Simulation summary

Crystal & Case & Method & Remark & Result \\
\hline
InGaZnO$_4$ (amorphous, quench rate = 270 K/ps) & O atom (bonded to 1 In, 1 Ga and 1 Zn at 1.78 to 2.16 Å), pristine, quenched model 2 & HSE06 on r2SCAN geometries & such values missed their lab check; a learned potential made the glass & ¹⁷O quadrupole coupling constant (C_Q) 4.76 MHz \\
indium zinc oxide (amorphous, 1 In per 1 Zn) & O atom (bonded to 3 In and 1 Zn at 2.04 to 2.28 Å), pristine, quenched model 3 & HSE06 on r2SCAN geometries & such values missed their lab check; a learned potential made the glass & ¹⁷O quadrupole coupling constant (C_Q) -2.00 MHz \\
In-Ga-Zn oxide (amorphous, 10:1:1 metal atomic ratio) & O atom (bonded to 3 In; 3.84 Å from the defect) at an O vacancy (charge 0; the missing O was bonded to 3 In; nearest metals In at 1.8 Å, In at 1.8 Å, In at 3.0 Å, In at 3.2 Å and In at 3.5 Å) & LAK on r2SCAN geometries & such values missed their lab check; a learned potential made the glass & ¹⁷O quadrupole coupling constant (C_Q) 5.33 MHz \\
In-Ga-Zn oxide (amorphous, 2:1:2 metal atomic ratio) & O atom (bonded to 2 Ga and 1 Zn; 2.57 Å from the defect) at interstitial H (charge -1; as a hydroxyl; nearest metals Zn at 2.5 Å, In at 2.7 Å, Ga at 2.7 Å, Ga at 2.9 Å and Ga at 3.0 Å) & r2SCAN meta-GGA & such values missed their lab check; a learned potential made the glass; it may ionize in a larger cell; metals trap two of the electrons, and in HSE06 such forms are almost never as stable as charge +1; includes a lasting rearrangement of the glass & ¹⁷O quadrupole coupling constant (C_Q) 4.79 MHz; electric-field-gradient (EFG) asymmetry η 0.77 \\
indium zinc oxide (amorphous, 1 In per 3 Zn) & O atom (bonded to 2 In and 2 Zn at 1.97 to 2.18 Å) (the higher in coupling of 2 such), pristine, quenched model 3 & r2SCAN meta-GGA & such values missed their lab check; a learned potential made the glass & ¹⁷O quadrupole coupling constant (C_Q) 3.19 MHz; electric-field-gradient (EFG) asymmetry η 0.20 \\
In-Ga-Zn oxide (amorphous, 3:1:1 metal atomic ratio) & O atom (bonded to 2 In and 2 Zn; 3.66 Å from the defect) at interstitial H (charge -1; as H on metal; nearest metals Zn at 1.7 Å, In at 1.9 Å, In at 3.0 Å, In at 3.3 Å and Ga at 3.4 Å) & r2SCAN meta-GGA & such values missed their lab check; a learned potential made the glass; usually not the lowest form at this charge & ¹⁷O quadrupole coupling constant (C_Q) -3.06 MHz; electric-field-gradient (EFG) asymmetry η 0.78 \\
indium gallium oxide (amorphous, 3 In per 1 Ga) & O atom (bonded to 1 In and 2 Ga; 2.77 Å from the defect) at interstitial H (charge -1; as a hydroxyl; nearest metals In at 2.6 Å, Ga at 2.8 Å, Ga at 2.8 Å, In at 2.9 Å and Ga at 3.0 Å) & r2SCAN meta-GGA & such values missed their lab check; a learned potential made the glass; it may ionize in a larger cell; metals trap two of the electrons, and in HSE06 such forms are almost never as stable as charge +1 & ¹⁷O quadrupole coupling constant (C_Q) 3.49 MHz; electric-field-gradient (EFG) asymmetry η 0.73 \\
amorphous In-Ga-Zn oxide (In:Ga:Zn = 2:1:1) & O atom (bonded to 2 In and 2 Zn at 1.95 to 2.11 Å), defect-free, quenched sample 1 & HSE06 on r2SCAN geometries & such values missed their lab check; a learned potential made the glass & ¹⁷O quadrupole coupling constant (C_Q) 2.36 MHz \\
In-Ga-Zn oxide (amorphous, 5:1:3 metal atomic ratio) & O atom (bonded to 3 In and 1 Zn; 2.88 Å from the defect) at an O vacancy (charge +2; the missing O was bonded to 3 In and 1 Zn; nearest metals Zn at 2.1 Å, In at 2.5 Å, In at 2.8 Å, In at 2.9 Å and Zn at 3.2 Å) & HSE06 on r2SCAN geometries & such values missed their lab check; a learned potential made the glass; includes a lasting rearrangement of the glass & ¹⁷O quadrupole coupling constant (C_Q) -3.34 MHz \\
amorphous In-Ga-Zn oxide (In:Ga:Zn = 1:3:2) & O atom (bonded to 2 In and 2 Zn; to 2 In and 1 Zn without the defect; 3.82 Å from the defect) at interstitial H (charge -1; as a hydroxyl; nearest metals Ga at 2.4 Å, Ga at 2.5 Å, Zn at 2.6 Å, Zn at 2.7 Å and In at 2.8 Å) & LAK on r2SCAN geometries & such values missed their lab check; a learned potential made the glass; metals trap two of the electrons, and in HSE06 such forms are almost never as stable as charge +1 & ¹⁷O quadrupole coupling constant (C_Q) 3.55 MHz \\
amorphous In-Ga-Zn oxide (In:Ga:Zn = 4:1:1) & O atom (bonded to 1 In and 2 Ga; to 2 In and 2 Ga without the defect; 2.77 Å from the defect) at an O vacancy (charge +2; the missing O was bonded to 2 In and 2 Ga; nearest metals Ga at 2.2 Å, In at 2.3 Å, In at 2.5 Å, Ga at 2.8 Å and Zn at 3.3 Å) & r2SCAN meta-GGA & such values missed their lab check; a learned potential made the glass; includes a lasting rearrangement of the glass & ¹⁷O quadrupole coupling constant (C_Q) 3.88 MHz; electric-field-gradient (EFG) asymmetry η 0.81 \\
In-Ga-Zn oxide (amorphous, 3:1:2 metal atomic ratio) & O atom (bonded to 3 In and 1 Zn; 2.54 Å from the defect) at interstitial H (charge -1; as H on metal; nearest metals Ga at 1.8 Å, In at 1.8 Å, Zn at 2.9 Å, In at 3.0 Å and In at 3.3 Å) & LAK on r2SCAN geometries & such values missed their lab check; a learned potential made the glass; usually not the lowest form at this charge & ¹⁷O quadrupole coupling constant (C_Q) 1.96 MHz \\
amorphous In-Ga-Zn oxide (In:Ga:Zn = 1:1:4) & O atom (of a hydroxyl; neighbours Zn at 2.16 Å (which has 5 O), In at 2.20 Å (6 O), In at 2.26 Å (6 O); H at 0.977 Å; 0.98 Å from the defect) at interstitial H (charge +1; as a hydroxyl; nearest metals Zn at 2.5 Å, Zn at 2.5 Å, In at 2.6 Å, Zn at 2.7 Å and In at 2.7 Å) & HSE06 on r2SCAN geometries & such values missed their lab check; a learned potential made the glass; includes a lasting rearrangement of the glass & ¹⁷O quadrupole coupling constant (C_Q) -5.62 MHz; electric-field-gradient (EFG) asymmetry η 0.59 \\